Crystal, Space group, Case, Functional, Remark, Result
Li5NCl2, R-3m, "(11-20) surface, 7.2 Å film", PBEsol, -, E_vac − E_VBM 3.5 eV
Al4HfZrC5, "R3m, rhombohedral", "nitrogen substituting for carbon (NC) (site 4 of 5), 6.67% N-doped", PBE, -, density of states within about 0.4 eV of the Fermi energy 0.095 states/eV per atom
MgCu2O4, "C2/c, monoclinic", "neutral magnesium vacancy (VMg), supercell of 28 atoms", PBE, -, mean radial displacement of the defect's first coordination shell (positive outward) 0.148 Å; maximum host-atom displacement Δr_max 0.213 Å
Sr4Pd8As4BiSbP2, "I4mm, tetragonal", -, MACE-MPA-0 (machine-learned potential), -, volume per atom 21 Å^3/atom
rock-salt NaCl, -, "neutral chlorine vacancy (VCl), supercell of 54 atoms", PBEsol+D3(BJ), -, cell spin magnetic moment 1 Bohr magnetons; max. atomic spin moment m_s 0.136 Bohr magnetons
InGaAlP3, "Cm, monoclinic", "(010) slab, t_film = 7.9 Å", r2SCAN, -, electron affinity 4.0 eV
Hf3Ge3N8, "Imm2, orthorhombic", "neutral germanium vacancy (VGe) (5-fold site), supercell of 28 atoms", HSE06@PBE, -, calculated largest energy gap near the Fermi level 2.333 eV; calculated gap between the highest occupied and lowest unoccupied levels 2.333 eV
Ag3Cd, Pnnm, "(100) surface, 10.0 Å film", PBEsol, -, specific surface energy 1.0 J m-2
SbNbS4, "P-6m2, hexagonal", -, vdW-DF-cx, doubtful, density of states within about 0.4 eV of the Fermi energy 0.576 states/eV per atom
rock-salt titanium mononitride, "Fm-3m, cubic", "neutral nitrogen vacancy (VN), supercell of 32 atoms", PBE, -, mean radial displacement of the defect's first coordination shell (positive outward) 0.092 Å; maximum host-atom displacement Δr_max 0.092 Å
FeB-type TiSi, Pnma, "(100) surface, 9.8 Å film", PBEsol, doubtful: it includes the strain energy of another functional's geometry, specific surface energy 2.5 J m-2
ZrNbCN, "P4/mmm, tetragonal", "neutral carbon vacancy (VC), 32-atom supercell, elemental reference states", r2SCAN+rVV10, doubtful: it includes the strain energy of another functional's geometry, energy of formation 1.1 eV